{"formula": "BaNaP6", "sg": "Cm", "xc": "r2SCAN meta-GGA", "minimum first-shell distance around Ba [Å]": 3.174, "maximum distance from Ba to its first-shell neighbors [Å]": 4.157}